DFT results

## Pd2Al3 (space group P-3m1), defect pair of the nitrogen interstitial and an aluminum vacancy defect, vacant Al 1a site
LAK + defect scattering theory results
remark: not checked against measurements; only metastable, as the same atoms are lower as a pair
average residual resistivity per at.% over crystal directions, dilute limit: 42.8 μΩ cm per at.%